DFT results

PET-MAD-S 1.6 (machine-learned potential) predicts that a Se dopant on a Te site (Se_Te) in MoCu3Te4 in P-43m (1 in every 16 substituted) has a substitution energy of -0.40 eV.

TASK predicts that Ir substituting for In in corundum-type In2O3 in R-3c (1 in 12) has a net spin moment of the cell of 0.000 μB and a largest spin moment on one atom of 0.003 μB.

r²SCAN predicts that CaBe2N2 in I4/mcm has a formation energy of -1.28 eV/atom.

vdW-DF predicts that a Ta dopant on a Hf site (Ta_Hf) in Hf3Zn3N in Fd-3m (1 in every 12 substituted) (remark: doubtful: it includes the strain energy of another functional's geometry) has a substitution energy of 0.62 eV.

optB88-vdW predicts that neutral antisite S on the Hg sublattice (S_Hg) in Mg3HgS4 in Cmmm (32-atom supercell, referenced to the pure elements) (remark: doubtful: it includes the strain energy of another functional's geometry) has a formation energy of 1.36 eV.

vdW-DF3-opt2 gives a Ga dopant on a Ge site (Ga_Ge) in BaAg2Ge2 in I4/mmm (10% Ga-doped) a density of states within about 0.4 eV of the Fermi level of 0.391 states/eV per atom.

rVV10 gives a Ta dopant on an In site (Ta_In) in Bi2Te3-type In2Te3 in R-3m (1 in every 14 substituted) a density of states within about 0.4 eV of the Fermi level of 0.384 states/eV per atom.

HSE06 gives CaMg2AsP in Cmmm a density of 2.904 g/cm³, a mean distance to the nearest neighbour of 2.738 Å, a lattice constant a of 5.830 Å, a lattice constant b of 13.09 Å, a lattice constant c of 5.835 Å and a mean distance from Ca to its 8 nearest neighbours of 3.367 Å.